DFT results

## ScInN2 [Pmma], As substituting for N (next to 5 In and 1 Sc), 1 in 16
B3PW91 results
calculated max. energy gap near E<sub>F</sub>: 1.555 eV
calculated energy gap between occupied and unoccupied states: 1.555 eV